1. AlInScN₃ (#8), -3.6% biaxial strain in the (001) plane: PBE (remark: doubtful) directional harmonic mean hole mass ⟨1/m_h*⟩⁻¹ 0.830 m_0
2. CdSnO₃ (cadmium metastannate) (#12), -1.2% biaxial strain in the (001) plane: PBEsol (remark: doubtful) directional harmonic mean hole mass ⟨1/m_h*⟩⁻¹ 3.711 m_0
3. Zr₂O₃Te (#25): PBE (remark: doubtful) directional harmonic mean hole mass ⟨1/m_h*⟩⁻¹ 0.240 m_0
4. PbSrF₄ (#129), on the lattice of BaPbF4: LAK (remark: doubtful) directional harmonic mean hole mass ⟨1/m_h*⟩⁻¹ 3.795 m_0
5. Sn₂K₂AsSb (#156), -2% uniaxial strain along [1-100]: LDA (remark: doubtful: the gap is so narrow that the bands may be inverted) directional harmonic mean hole mass ⟨1/m_h*⟩⁻¹ 0.302 m_0
6. CrHg₂O₄ (#15): rev-vdW-DF2 directional harmonic mean hole mass ⟨1/m_h*⟩⁻¹ 0.656 m_0
7. Zr₂Hf₃S₁₀, sheet, +1.5% uniaxial strain along a shortest lattice vector, other dimensions held: RPBE directional harmonic mean hole mass ⟨1/m_h*⟩⁻¹ 0.269 m_0
8. AlGa₂N₃ (#36), -0.8% biaxial strain in the (001) plane: PBEsol directional harmonic mean hole mass ⟨1/m_h*⟩⁻¹ 0.595 m_0, elastic strain energy 2.058 meV atom⁻¹, direction-averaged in-plane stress σ_ip (positive for tension) -3.621 GPa
9. Pb₂PTaO₆ (#38): LDA directional harmonic mean hole mass ⟨1/m_h*⟩⁻¹ 0.789 m_0
10. 8H-silicon carbide, +1.5% biaxial strain in the (10-10) plane: GFN1-xTB (tight binding) directional harmonic mean hole mass ⟨1/m_h*⟩⁻¹ 0.936 m_0, elastic strain energy 7.014 meV atom⁻¹, direction-averaged in-plane stress σ_ip (positive for tension) 6.512 GPa; vs expt.: unstrained SiC (α, hexagonal, P63mc): hole mass 1 m_e
11. CsCl-type sodium chloride: PW91 directional harmonic mean hole mass ⟨1/m_h*⟩⁻¹ 1.287 m_0
12. Ca₂OF₂ (#65), on the lattice of Sr2OF2: PBE (remark: doubtful) directional harmonic mean hole mass ⟨1/m_h*⟩⁻¹ 3.314 m_0
13. CSi₃O₈ (#65): PBEsol directional harmonic mean hole mass ⟨1/m_h*⟩⁻¹ 1.345 m_0
14. Zn₃HgS₃Se (#156), +1% uniaxial strain along [1-100]: PBEsol directional harmonic mean hole mass ⟨1/m_h*⟩⁻¹ 0.322 m_0, elastic strain energy 0.377 meV atom⁻¹, σ_uniaxial (tensile > 0) 0.707 GPa
15. CuMnO2 (P-1), -1.5% uniaxial strain along [001]: PBE (remark: doubtful) directional harmonic mean hole mass ⟨1/m_h*⟩⁻¹ 3.036 m_0
16. RbGeBrI₂ (#8): WC directional harmonic mean hole mass ⟨1/m_h*⟩⁻¹ 0.126 m_0
17. Ti₃ZrO₈ (#115), at 16 GPa: LDA (remark: doubtful) directional harmonic mean hole mass ⟨1/m_h*⟩⁻¹ 1.545 m_0
18. SnGe₃S₄ (#6), on the lattice of SnGe3Se4: rev-vdW-DF2 (remark: doubtful) directional harmonic mean hole mass ⟨1/m_h*⟩⁻¹ 0.752 m_0
19. Ba2LaSbO6 (C2/m): WC (remark: doubtful) directional harmonic mean hole mass ⟨1/m_h*⟩⁻¹ 5.491 m_0
20. brookite TiO2 (Pbca): PBE directional harmonic mean hole mass ⟨1/m_h*⟩⁻¹ 1.472 m_0; vs expt.: TiO2 (anatase, I41/amd): hole mass 0.8 m_e (298 K)
21. SnGeC₂ (#8), +1% biaxial strain in the (001) plane, other dimensions held: rev-vdW-DF2 directional harmonic mean hole mass ⟨1/m_h*⟩⁻¹ 0.383 m_0
22. natrite (sodium carbonate): GLLB-SC (remark: doubtful) directional harmonic mean hole mass ⟨1/m_h*⟩⁻¹ 4.027 m_0
23. GeSi7 (P-43m): PBEsol (remark: doubtful: the gap is so narrow that the bands may be inverted) directional harmonic mean hole mass ⟨1/m_h*⟩⁻¹ 0.208 m_0
24. lonsdaleite (C) (P63/mmc), +2% biaxial strain in the (0001) plane, other dimensions held: PBE directional harmonic mean hole mass ⟨1/m_h*⟩⁻¹ 0.459 m_0, elastic strain energy 16.68 meV atom⁻¹, direction-averaged in-plane stress σ_ip (positive for tension) 23.39 GPa; vs expt.: unstrained C (diamond, Fd-3m): hole mass 0.75 m_e (300 K, density-of-states)
25. h-BN (P63/mmc): rev-vdW-DF2 (remark: doubtful) directional harmonic mean hole mass ⟨1/m_h*⟩⁻¹ 1.024 m_0
26. Nb₂Sn₂Pb₄O₁₃ (#44): PBEsol directional harmonic mean hole mass ⟨1/m_h*⟩⁻¹ 1.157 m_0
27. W₂S₃Se (#8), at 1 GPa: PBE+D3(BJ) directional harmonic mean hole mass ⟨1/m_h*⟩⁻¹ 0.643 m_0
28. FeGa3 (P42/mnm), -1.2% biaxial strain in the (001) plane: PBEsol directional harmonic mean hole mass ⟨1/m_h*⟩⁻¹ 1.621 m_0, elastic strain energy 2.969 meV atom⁻¹, direction-averaged in-plane stress σ_ip (positive for tension) -2.548 GPa
29. TlCsAs₂F₁₂ (#2), -1.2% biaxial strain in the (001) plane: PBE (remark: doubtful) directional harmonic mean hole mass ⟨1/m_h*⟩⁻¹ 7.227 m_0
30. Pb2TiSnO6 (I4/m): LDA (remark: doubtful) directional harmonic mean hole mass ⟨1/m_h*⟩⁻¹ 0.598 m_0
31. thortveitite (scandium disilicate) (#12), +2% biaxial strain in the (001) plane: PBE (remark: doubtful) directional harmonic mean hole mass ⟨1/m_h*⟩⁻¹ 2.071 m_0
32. CdCO₃ (cadmium carbonate) (#167), on the lattice of MgCO3: PBE directional harmonic mean hole mass ⟨1/m_h*⟩⁻¹ 1.445 m_0